DFT results

LAK on r2SCAN geometries gives a Zn atom (neighbours O at 1.91, 1.95, 2.01 and 2.12 Å; nearest metal Ga at 3.06 Å; 6.27 Å from the defect) at an O vacancy (charge +1; the missing O was bonded to 2 Ga and 1 Zn; nearest metals Ga at 1.1 Å, Zn at 2.1 Å, Ga at 2.8 Å, Ga at 3.0 Å and Ga at 3.2 Å) in amorphous InGaZnO4 (remark: a learned potential made the glass; this form is never the stable one in HSE06) a spin-up minus spin-down s-electron count in the atomic PAW sphere of 0.002 electrons, a p contribution to the atom's net spin in its projector augmented-wave (PAW) sphere of 0.002 electrons and a d-orbital spin population in the atom's PAW sphere of 0.001 electrons.